Computed values

Compound, Symmetry, Method, Result
tetragonal KH4WNS4, I-4, r2SCAN+rVV10, computed band gap 2.22 eV
BeSiSb2, I-42d, DFT (PBEsol), elastic Debye temperature 333.1 K